Computed values

[r2SCAN+rVV10] OH/H-terminated Ge(100)-(2×1) (one of each per dimer, all OH on one side of the row), etch step (*Ge)2(*GeH)Ge(OH) + HCl(g) → (*Ge)2(*GeH)GeCl + H2O(g) (HCl replacing OH), at the Ge that starts bonded to O at 1.80, Ge at 2.44, Ge at 2.45 and Ge at 2.52 Å, whose 1.80 Å bond breaks, 1.28 nm² cell (remark: the saddle covers only a later part of the step): Ge-Cl distance at the transition state (a bond that the reaction forms) = 2.41 Å, O-H distance at the transition state (a bond that the reaction forms) = 0.97 Å, Cl-H distance at the transition state (a bond that the reaction breaks) = 2.35 Å, Ge-O distance at the transition state (a bond that the reaction breaks) = 2.32 Å
[r2SCAN+rVV10] Si0.5Ge0.5(100)-(2×1) with its dimer atoms each bearing one Cl, etch step (*Si)2(*SiCl)GeCl + HCl(g) → (*Si)2GeCl2 + *SiHCl (HCl breaking the Ge-Si dimer bond), Ge site with initial d(Ge–Cl) = 2.16 Å and d(Ge–Si) = 2.40, 2.41, 2.46 Å, 1.22 nm² supercell (remark: one random arrangement of the alloy): Ge-Cl distance at the transition state (a bond that the reaction forms) = 3.18 Å, Si-H distance at the transition state (a bond that the reaction forms) = 1.71 Å, Cl-H distance at the transition state (a bond that the reaction breaks) = 1.85 Å, Ge-Si distance at the transition state (a bond that the reaction breaks) = 3.04 Å, lower bound on the transition state's imaginary frequency = 708 cm-1